Computed values

With CCSD(T)//PBE0-D3(BJ), we obtain for the gas-phase reaction AlH2Cl → AlHCl + H (remark: not checked against measurements) a reaction enthalpy Δ_rH at T = 298 K of 352.9 kJ mol⁻¹.
Calculations on the reaction HfCl4 → HfCl3* + Cl* at a full inhibitor layer of (dimethylamino)trimethylsilane (bound by SiMe3(NMe2) + H* → SiC3H9* + C2H7N; 3.4 per nm²), less one molecule per cell, on amorphous InGaZnO4 surface bearing 6.9 OH groups per nm² (1.16 nm² cell, gas at 10 Pa) with transition-state theory on ωB97M-V//r2SCAN+rVV10 (remark: not checked against measurements; from a constrained structure, not a true saddle; one patch of a glass that a learned potential made; the product can fall back, so it assumes a further step that takes 1 s; the slab has a lower form; the top may be a constrained point on the way into the layer; with estimated vibrations) yield a log10 of the net rate per site in s⁻¹ at 150 °C, ignoring competing reactions of 4.0, a log10 of the net rate per site in s⁻¹ at 250 °C, ignoring competing reactions of 3.5 and a log10 of the net rate per site in s⁻¹ at 350 °C, ignoring competing reactions of 2.6.
Calculations on a nearest-neighbor V_Si–Li_i pair in Si (silicon) (net spin 2 μB at charge -1 and 1 μB at charge -2) with r2SCAN + one-dimensional multiphonon theory with HSE06 coupling (remark: the spin is unsure; one charge would lose its carrier to a band; such values missed their lab check badly, and real capture can be far faster) yield a direct non-radiative multiphonon capture cross-section for electrons at 300 K, defect initially in charge state -1 of 4.8e-18 cm².
Calculations on S solute at the fcc Rh Σ3 (112)[1-10] STGB (1.41 solute atoms per nm²) with GGA-PBEsol (remark: the same calculation in r2SCAN missed its lab check) yield a most negative segregation energy among the sites, from the most stable site in bulk Rh (negative = attractive) of -1.33 eV.
Calculations on the reaction IrO(hfac)* → Ir(hfac)* + O* on Ir(111) (hfac: hexafluoroacetylacetonate) with rev-vdW-DF2 (remark: this method missed its lab check) yield a reaction barrier measured from the adsorbed reactant of 0.68 eV.
Calculations on a surface W atom (bonded to 10 W, and to Mo of the adsorbate; level with the adsorbate-free surface's top heavy atom; one of 2 alike) beside reacted MoOCl4 (split into Cl2Mo (on W), O (on W) and 2 × Cl (on W)) on clean W(110) (coverage 0.88 per nm²) with PBEsol ΔSCF on r2SCAN+rVV10 geometries (remark: its lab check passed, but had no case like this; other products may be lower) yield a W 4f7/2 core-level binding energy relative to E_F (calibrated against one experimental peak) of 30.92 eV and an E_B(W 4f7/2) − E_B(substrate W 4f7/2) of -0.47 eV.
Calculations on CoO on the (0001) surface of cobalt with detailed balance with unit sticking on r2SCAN+rVV10//rev-vdW-DF2 (remark: the same calculation in rev-vdW-DF2 missed its lab check on binding energies) yield a log₁₀ of the desorption rate coefficient in s⁻¹ at 200 °C of -35.3, a log₁₀ of the desorption rate coefficient in s⁻¹ at 300 °C of -26.2 and a log₁₀ of the desorption rate coefficient in s⁻¹ at 400 °C of -19.8.
Calculations on the reaction O-H* + WF6 → O-WF5* + HF at a full inhibitor layer of bis(dimethylamino)dimethylsilane (bound by SiMe2(NMe2)2 + H* → SiC4H12N* + C2H7N; 1.8 per nm²) on amorphous Al2O3 surface bearing 7.2 OH groups per nm² (1.11 nm² cell) with optB88-vdW//r2SCAN+rVV10 (remark: not checked against measurements; one patch of a glass that a learned potential made; the slab has a lower form) yield an E(adsorbed products) − E(separated reactants) of -0.67 eV and a reaction energy from the separated reactants to the separated products of -1.06 eV.
Calculations on the recoil ejection of Br from the surface of initially bare Cu(111), then modified (added Br: 1.5 per nm²) (kick along the outward normal to the Br atom, which has 3 Br-Cu bonds to the surface and is outermost, 0.66 nm² cell at 0 K, one trajectory after a recoil of 3.488 eV) with r2SCAN molecular dynamics yield a restoring force on Br at 21.04 fs of 1.67 eV/Å, a restoring force on Br at 39.23 fs of 1.62 eV/Å, a restoring force on Br at 65.46 fs of 1.27 eV/Å, a restoring force on Br at 92.57 fs of 0.83 eV/Å and a restoring force on Br at 134.42 fs of 0.35 eV/Å.
Calculations on the SiHN(C(CH3)(NCH(CH3)2))(CH(CH3)2) adsorbate on the Co/Si-terminated CoSi2(110) slab with rev-vdW-DF2 yield a nitrogen–silicon bond length in the adsorbate of 1.72 angstrom and a silicon–hydrogen bond length in the adsorbate of 1.49 angstrom.
With r2SCAN+rVV10, we obtain for the reaction C2H5S* → C2H4 + SH* at a full inhibitor layer of diethyl sulfide (bound by Et2S → C2H5S* + C2H5*; 2.6 per nm²) on bare Mo(110) (1.54 nm² cell) (remark: the reference surface relaxed to a lower form; the saddle may be that of another motion) a Bader charge of the reacting S atom at the transition state of -0.87 e and a Bader charge of the reacting H atom at the transition state of 0.14 e.
Calculations on the point defect V_As in GaAs (gallium arsenide) (in its lowest form at each charge) with HSE yield a ΔE^f (q = +1, E_F = E_v, hydrostatic, ΔV/V_0 = -1.5%) of -55 meV, a ΔE^f (q = +1, E_F = E_v, hydrostatic, ΔV/V_0 = +1.5%) of 39 meV, a ΔE_f at -2% biaxial strain in the (001) plane, lowest-energy defect orientation, q = +1, E_F = E_VBM of -143 meV, a ΔE_f at +2% biaxial strain in the (001) plane, lowest-energy defect orientation, q = +1, E_F = E_VBM of 119 meV, a strain-induced shift in formation energy for the lowest-energy defect orientation, uniaxial stress along [110], -1% strain, q = +1, E_F = E_VBM of -44 meV and a strain-induced shift in formation energy for the lowest-energy defect orientation, uniaxial stress along [110], +1% strain, q = +1, E_F = E_VBM of 14 meV.
With CCSD(T)//PBE0-D3(BJ), we obtain for the gas-phase reaction Ti(NMe2)3(NSi2H6) → Ti(NMe2)3 + NSi2H6 (NSi2H6: disilylamido) (remark: not checked against measurements) a BDE_298 of 450.6 kJ mol⁻¹.
With RPBE//rev-vdW-DF2, we obtain for cleavage of bromine from surface-bound CH3Br, with CH3 and Br both staying adsorbed, on C54-TiSi2(111) terminated by silicon (remark: not checked against measurements) a surface reaction energy ΔE, each adsorbate in its own cell of -1.20 eV.
With scalar-relativistic r2SCAN, we obtain for an isolated system of one neutral aluminum atom and one neutral cesium atom (lowest electronic state found, the interaction energy over the bare nuclei's repulsion) (remark: not checked against measurements) a screening function φ(1.2 Å) of 0.00826, a screening function φ(1.3 Å) of 0.00644, a screening function φ(1.4 Å) of 0.00496, a screening function φ(1.5 Å) of 0.00378, a screening function φ(1.6 Å) of 0.00285 and a screening function φ(1.8 Å) of 0.00160.
Calculations on the gas-phase dissociative ionization e⁻ + tBu → Me2C=CH2 + H⁺ + 2 e⁻ (parent molecule: tert-butyl radical) with B2GP-PLYP-D3(BJ)//ωB97X-D3(BJ) (remark: not checked against measurements) yield a minimum energy thermochemically required for the reaction at 0 K of 15.06 eV.
With LC-ωPBE-D3(BJ)/SMD//B3LYP-D4, we obtain for the oxidation of the Si-Si linkage in SiH(OH)2-SiH3 (a molecular model of silicon) in aqueous media with H2O2 as the oxidant (3 further explicit waters, etchant at 1 mol/L, an alternative to the lowest path found, multistep oxidation) (remark: this method missed its lab check) an activation free energy at 25 °C (largest rise from the reactants or any earlier minimum) of 120.4 kJ mol⁻¹.
Calculations on orthorhombic Rh2Si(101) surface (Pnma) (outer planes as cut: Rh/Rh/Rh/Si at depths of 0.0/0.2/0.4/0.7 Å, number 2 by rising energy of 2 such terminations, which differ deeper down, axes: 5.5 × 3.9 × 7.4 Å) with RPBE//rev-vdW-DF2 (remark: not checked against measurements) yield a work function φ of 4.5 eV.
With ωB97M-V//PBE0-D3(BJ), we obtain for the gas-phase reaction [Ba(NEt2)2]2 → 2 Ba(NEt2)2 (remark: not checked against measurements) a ΔH_diss at 298 K of 203.0 kJ mol⁻¹, a reaction Gibbs energy, Δ_rG, at T = 298 K and p = 1 bar of 134 kJ mol⁻¹, a reaction Gibbs energy, Δ_rG, at T = 500 K and p = 1 bar of 85 kJ mol⁻¹ and a reaction Gibbs energy, Δ_rG, at T = 700 K and p = 1 bar of 37 kJ mol⁻¹.
Calculations on Si occupying one Ru lattice site in an a-SiO2 stack with Ru(0001) top and bottom electrodes and excess O at an areal density of 1.1 nm⁻² (in the electrode's outer plane at interface 1, at a site bonded to 1 O + 9 Ru, 10.5×10¹³ per cm²) with HSE (remark: one site in one model; run without spin; only its sign was checked against measurements) yield a shift of the metal/oxide barrier for electrons (positive toward higher effective work function) of 0.20 eV.
With r2SCAN+rVV10, we obtain for a gain peak (mostly the Si-H stretch of SiH3 bonded to C; the lower in wavenumber of 2 such) in the infrared difference spectrum (after less before, reacting groups only, field normal to the surface, 20 cm-1 line width) of the step SiH4(g) → SiH3* + H* (at two bonded surface atoms (bare Si and bare C)) on otherwise H-covered 4H-SiC(11-20) (1.1 nm² cell) (remark: not checked against measurements; the product may have lower forms) a height-matched single-line IR intensity gained per simulation cell of 30 km/mol.
Calculations on a parallel bilayer of WS2 in AbA AbA stacking (at -1% biaxial strain, sites lettered from the bottom, anions in capitals) with optB86b-vdW (remark: not checked against measurements; sensitive to the choice of valence shells) yield a stacking energy relative to AbA BcB of 63.39 meV per unit cell and an interlayer spacing d (between the facing atomic planes) of 3.652 angstrom.
Calculations on the gas-phase oxidative addition Rh(acac) + CH3OH → RhH(CH3O)(acac) (acac: acetylacetonate) with r2SCAN-D4//ωB97X-D3(BJ) (remark: the same calculation in ωB97M-V missed its lab check on transition metals' reaction enthalpies; a ground state's spin is unsure) yield an enthalpy change of the reaction at 298 K of -159.0 kJ mol⁻¹.
With HSE, we obtain for H on O's site in wurtzite BeO (P63mc) (remark: the carriers may be the host's own; a further charge may be stable; this method missed its lab check) a most positive stable charge of 1 e and a lowest value of q among the stable charge states of -1 e.
Calculations on Mg on Sn's site in rutile SnO2 (P42/mnm) (charge 0, spin 1, about C2v symmetry, nucleus: Mg with 6 O at 2.01 to 2.22 Å, part of the defect, 2.22 Å from the atom with the most spin) with PBEsol on HSE06 geometries (remark: not a gapped ground state in this method) yield a ²⁵Mg nuclear quadrupole coupling constant of 5.75 MHz and a spin density integrated over the atom's Voronoi cell of -0.007 electrons.
Calculations on Au on Ta's site in Ta (Im-3m) with GGA-PBEsol (remark: this method missed its lab check) yield a ΔE^f (hydrostatic, ΔV/V_0 = -1.5%) of -33 meV, a ΔE^f (hydrostatic, ΔV/V_0 = +1.5%) of 31 meV, a formation energy shift under -2% in-plane biaxial strain on (110) of -40 meV, a formation energy shift under +2% in-plane biaxial strain on (110) of 41 meV, a formation energy relative to the unstrained crystal at -1% strain under [100] uniaxial stress of -6 meV and a formation energy relative to the unstrained crystal at +1% strain under [100] uniaxial stress of 5 meV.
With rev-vdW-DF2//r2SCAN+rVV10, we obtain for Hf(OEt)4 adsorbed on dried amorphous SiO2, with strained, exposed Si and 1.4 free OH per nm² (coverage 0.34 per nm², reacted: split into HfC6H15O3 (on O and Si) and C2H5O (on Si), 1 Hf-O bond opened) (remark: the same calculation in r2SCAN+rVV10 missed its lab check; one small patch, and a learned potential made the glass; counts from the monomer, though the vapour can be largely dimers; the surface is metastable, as it has a lower form; other products may be lower) a reactive adsorption energy from the gas (negative if exothermic) of -4.97 eV.
With HSE06-D3(BJ)//r2SCAN+rVV10, we obtain for the reaction [C5HF6O2]* + HfCl4 → Cl* + [C5HF6O2]HfCl3 at a full inhibitor layer of hexafluoroacetylacetone (enol) (bound by Hhfac + NH2* → C5HO2F6* + NH3; 1.7 per nm²), less one molecule per cell, on amorphous Si3N4 with 4.3 NH2 and 4.3 NH per nm² (1.16 nm² cell) (remark: not checked against measurements; its edge-sharing tetrahedra may be unusually reactive; one patch of a glass that a learned potential made; other bonds change too; the slab has a lower form) an E(adsorbed products) − E(separated reactants) of -1.42 eV and a reaction energy from the separated reactants to the separated products of -0.07 eV.
Calculations on O interstitial in 2:1:1 (In:Ga:Zn) amorphous In-Ga-Zn oxide (at a site where it rests at charge 0 as a peroxide ion, with O bonded to Zn at 2.06 Å, In at 2.18 Å, In at 2.40 Å, and O bonded to In at 2.16 Å, In at 2.19 Å, Zn at 2.28 Å, Fermi level at the conduction band minimum, against ½O2) with DD-PBE0 (remark: a learned potential made the glass; not checked against measurements, and a related check on crystals missed; a single hole may be bound too weakly; one site in one model) yield a formation energy at charge -1 of 0.13 eV.
With GGA-PBEsol, we obtain for vacancy-compensated Al-doped Pca2₁ ZrO2, Al on 6.25% of cation sites and vacancies on 1.56% of O sites ((111) film at +2% biaxial strain, one quasi-random Zr30Al2O63 cell, single domain, axis 1 the long one and 3 along the polarization as counted from fluorite) (remark: not checked against measurements) a piezoelectric modulus e31 of -3.22 C m⁻², a piezoelectric modulus e32 of -3.26 C m⁻², a piezoelectric modulus e15 of -0.60 C m⁻² and a piezoelectric modulus e24 of 0.94 C m⁻².
Calculations on Sr3Al2Sn2 (Immm) (r2SCAN structure, axes a < b < c) with r²SCAN yield a ⟨v_F⟩ of 5.03 ×10⁵ m/s.
Calculations on the point defect Ti_i in monoclinic arsenic triselenide (P2_1/c) with r2SCAN+rVV10 yield a nearest-neighbour Ti–Se distance, charge state +4 of 2.39 angstrom, a nearest-neighbour Ti–Se distance, charge state +3 of 2.44 angstrom, a nearest-neighbour Ti–Se distance, charge state +2 of 2.63 angstrom, a nearest-neighbour Ti–Se distance, charge state 0 of 2.42 angstrom and a nearest-neighbour Ti–Se distance, charge state -2 of 2.44 angstrom.